Q: What does r2SCAN give for the (2 0 1) face of tetragonal GdCuSb<sub>2</sub> (P4/nmm)?
A: The work function is 4.31 eV.

Task: estimate the HSE06 result for triclinic ordered CaSn<sub>0.5</sub>Ge<sub>0.5</sub>SiO<sub>5</sub> (P-1).
Answer: calculated smallest direct gap 5.68 eV

Task: estimate the r2SCAN result for orthorhombic NbVP (Pnma).
Answer: average volume per atom 13.9 Å³ per atom

Q: What does r2SCAN give for Nd3ZnN (Pnma) (remark: 4f moments left out)?
A: The net magnetic moment μ is 0.00 μB/atom.

Task: estimate the r2SCAN result for Ga7Sb(BF4)8 (I-42m).
Answer: enthalpy of formation -2.54 eV atom⁻¹

Q: What does r²SCAN+rVV10 give for monoclinic Na<sub>2</sub>SnSe<sub>3</sub> (Cc)?
A: The calculated band gap E<sub>g</sub> is 1.57 eV.

Task: estimate the r2SCAN result for the CoFe$_{4}$Sm (30$\bar{3}$1) surface (P$\bar{6}$m2, No. 187).
Answer: γ<sub>surf</sub> 2.01 J m⁻²

When Fe2O3 (haematite, R-3c) is measured, the mean surface energy is 1.357 J/m² (surface free energy in vacuo).
Task: estimate the r²SCAN+U result for the (2 1 0) face of Rh2O3(II)-type iron(III) oxide.
Answer: γ<sub>surf</sub> 1.27 J m⁻²

Task: estimate the HSE06 result for tetragonal Pb<sub>3</sub>TiO<sub>5</sub> (P4mm).
Answer: calculated band gap E<sub>g</sub> 2.33 eV

Task: estimate the r²SCAN+rVV10 result for Zr10Al3Sb3 (P-62m).
Answer: Wulff shape elongation 1, flatness of the minimum-surface-energy crystal shape 1.09, area fraction of the dominant facet family in the Wulff shape 33 %, mean surface energy of the equilibrium morphology 1.87 J m⁻², formation energy at a particle size of 5 nm -0.348 eV atom⁻¹ and sphericity of the Wulff shape 0.97

Q: What does r2SCAN give for Ni14ZnSi (I4/mmm)?
A: The incompressibility is 212 GPa.

Task: estimate the an optimally tuned hybrid (PBE-based, with a spin-orbit correction) result for La2SiO4Se (Pbcm).
Answer: calculated energy difference ΔE<sub>g</sub> between the smallest direct and fundamental band gaps using the optimally tuned (OT) hybrid 0.09 eV